r2SCAN+rVV10 run on Hg2Ge2As3P(100) surface (space group C2), half a layer of As termination above HgGe finished: outward shift δz of outer As atoms with respect to mid-slab = 0.13 angstrom
r2SCAN meta-GGA run on K2Mo2O7 (space group P-1), (100) surface, ending in O over O and O finished: outward shift δz of outer O atoms with respect to mid-slab = 0.13 angstrom
r2SCAN meta-GGA run on Pr5Tl3(100) surface (space group I4/mcm), Pr termination above Tl finished: outward shift δz of outer Pr atoms with respect to mid-slab = -0.28 angstrom
r2SCAN meta-GGA run on Sc5Ge2Te2(100) surface (space group Cmce), Te termination above 2 Sc finished: outward shift δz of outer Te atoms with respect to mid-slab = 0.07 angstrom
r2SCAN+rVV10 run on BaLaBi2S6(001) surface (space group P21/c), Bi (out of BiS) termination above S, S (out of BiS), Ba, S, LaS, S, Bi, S, S, Bi, S, LaS, S, Ba and BiS finished: outward shift δz of outer Bi atoms with respect to mid-slab = 0.05 angstrom
r2SCAN meta-GGA run on monoclinic zinc tungsten oxide(011) surface, O termination above Zn finished: outward shift δz of outer O atoms with respect to mid-slab = -0.05 angstrom
r2SCAN meta-GGA run on Na2ZnS2 (space group Ibam), (110) surface, ending in Na over S finished: outward shift δz of outer Na atoms with respect to mid-slab = -0.51 angstrom
r2SCAN meta-GGA run on NdAuAl (space group Pnma), (101) surface, ending in Nd over NdAu finished: outward shift δz of outer Nd atoms with respect to mid-slab = -0.10 angstrom
r2SCAN meta-GGA run on dilithium oxide (Li2O) (space group Fm-3m), (110) surface, Li2O termination above Li2O finished: outward shift δz of outer Li atoms with respect to mid-slab = -0.03 angstrom, outward shift δz of outer O atoms with respect to mid-slab = -0.10 angstrom
r2SCAN meta-GGA run on Sr2Au3InGe4(112) surface (space group P-4m2), Au termination above Ge finished: outward shift δz of outer Au atoms with respect to mid-slab = -0.42 angstrom
r2SCAN meta-GGA run on Cs3B6H12Se4Br (space group P63mc), (11-20) surface, ending in Cs over 2 H and B2H2Se finished: outward shift δz of outer Cs atoms with respect to mid-slab = -0.59 angstrom
r2SCAN meta-GGA run on ErMgPd (space group P-62m), (10-10) surface, ending in Er over Pd finished: outward shift δz of outer Er atoms with respect to mid-slab = -0.20 angstrom